DFT results

formula & system & functional & remark & binding energy (positive if bound) relative to interstitial H 1.8 Å into the amorphous Si3N4 (Fermi level at the CBM of GaN) [eV] \\
\hline
a Si dangling bond (backed by three N) with added H near the interface of Si3N4 on the polar faces of GaN & 1.0 Å into the amorphous Si3N4 from interface 2, the N face, (000-1), of GaN against Si3N4 & HSE06 & one site in one model; a lower structure may be missing; not checked against measurements & 1.35 \\